Computed values

hybrid DFT (HSE06) predicts that a-Al2O3/a-InGaZnO4 interface with a nearby oxygen vacancy (mixed Al/In coordination (2 Al, 1 In), 2.0 Å inside a-Al2O3 from interface 1) (remark: one site in one model; one charge is only metastable; a lower structure may be missing; this method missed its lab check; includes rebonding) has a mass-weighted displacement ΔQ between charge states +2 and 0 of 21.3 amu^½ Å.

rev-vdW-DF2 gives Co(CO)* on Si-terminated CoSi2(111) a smallest bond length between Co of the adsorbate and Si of the surface of 2.29 Å, a shortest cobalt-cobalt bond from adsorbate to surface of 2.60 Å, a cobalt–carbon bond length in the adsorbate of 1.75 Å and a carbon–oxygen bond length in the adsorbate of 1.16 Å.